First-principles data

We ran DFT-HSE06 on ZnSb2 (space group P21/c) and found that its E_form is -0.12 eV/atom. When Ag2SiTe3 (space group Imm2) is calculated with PBEsol+D3(BJ) (remark: doubtful: it includes the strain energy of another functional's geometry), the E_form is 0.10 eV/atom. We ran PET-OMat-S (machine-learned potential) on Sc4CoNi3 (space group P4/mmm) and found that its E_form is -0.46 eV/atom. When CoAuK2O4 (space group Amm2) is calculated with r2SCAN+rVV10 (remark: doubtful: it includes the strain energy of another functional's geometry), the E_form is -1.19 eV/atom. We ran r2SCAN+SOC on Ti2MoAl (space group P4/mmm) and found that its E_form is -0.37 eV/atom. We ran r2SCAN+rVV10 on Cu5AgNi (space group R3m) (remark: doubtful: it includes the strain energy of another functional's geometry) and found that its E_form is 0.11 eV/atom. When Sn2Ag5Pd (space group P3m1) is calculated with DFT-r2SCAN, the E_form is 0.06 eV/atom. When CaGa2As2O7 (space group R32) is calculated with DFT-r2SCAN, the E_form is -2.01 eV/atom.